DFT results

According to hybrid DFT (HSE06), substitutional tin on the zinc site in MgZnO$_2$ in Pmc2$_1$ (chemically ordered alloy) has a shortest Sn–O bond length, q = +2 of 1.95 Å, an off-center displacement of Sn (charge state +2) of 0.06 Å, a shortest Sn–O bond length, q = +1 of 2.05 Å, an off-center displacement of Sn (charge state +1) of 0.03 Å, a shortest Sn–O bond length, q = 0 of 2.10 Å and an off-center displacement of Sn (charge state 0) of 0.11 Å.